substitutional bismuth on an titanium site in a-Ti47N33O20, averaged over sites by DFT (r2SCAN) (remark: not checked against measurements; a learned potential made the glass; only 2 sites gave a value; sites were chosen for an easy hop of the host's atom) => attractive interaction energy with a neighbouring Ti vacancy (negative if repulsive) 0.59 eV
substitutional rhodium on an titanium site in a-Ti42C17N41, averaged over sites by DFT (r2SCAN) (remark: not checked against measurements; a learned potential made the glass; only 1 site gave a value; sites were chosen for an easy hop of the host's atom) => attractive interaction energy with a neighbouring Ti vacancy (negative if repulsive) 0.54 eV, Ea(vacancy hop) − Ea(Ti self-hop), from barrier difference minus vacancy binding -0.59 eV